First-principles data

We ran hybrid DFT (HSE06) on a thin film exposing the (100) face of Hf3Si (about 11 Å thick, with Mn for the outermost Hf) and found that its calculated band gap is 0.0 eV.
We ran PET-OMat-S+D3(BJ) (machine-learned potential) on Cs5Na3Te8 (Cm, No. 8) and found that its shear modulus (Hill average) is 5.13 GPa, its Young's modulus (Hill average) is 13.76 GPa, its highest zone-centre vibration of the computed cell is 178.1 cm⁻¹, its Poisson's ratio (Hill average) is 0.340, its longitudinal speed of sound in a polycrystal is 2.164 km/s and its transverse speed of sound in a polycrystal is 1.065 km/s.
When nickel incorporated on the gold sublattice (site 2 of 4) in Au9AgIn2 (P4/mmm, No. 123) (1 in 18) is calculated with PET-OMat-S (machine-learned potential), the substitution energy is 0.2 eV.
We ran GAM on phosphorus incorporated on the sulfur sublattice (site 3 of 3) in MgLa3AlS7 (P63, No. 173) (1 in 14) (remark: doubtful: it includes the strain energy of another functional's geometry) and found that its substitution energy is 3.0 eV.
When TiNbNi2Zn2 (P-3m1) is calculated with DFT (PBEsol), the bulk modulus is 172 GPa.
We ran DFT (PBEsol) on Ti2CuAl4(11-20) (R3m, No. 160) (7.0 Å film) and found that its surface energy is 1.5 J/m2.
When NiAg11Sn4 (Pmm2, No. 25) is calculated with r2SCAN+SOC, the density of states within about 0.4 eV of the Fermi level is 0.326 states/eV per atom.
We ran rVV10 on ScAl3Se4Te2 (C2, No. 5) (remark: doubtful: it includes the strain energy of another functional's geometry) and found that its energy of mixing from Sc2Se2Te and Al2Se2Te in the Immm structure is 18.28 meV/atom.